{"formula": "YAG (yttrium aluminium garnet)", "case": "interstitial Au atom (Au(i))", "xc": "HSE06", "distance from the Au atom to its nearest neighbour, O (charge +3) [Å]": 1.90, "distance from the Au atom to its nearest neighbour, O (charge +1) [Å]": 1.95, "distance from the Au atom to its nearest neighbour, O (charge -1) [Å]": 2.37}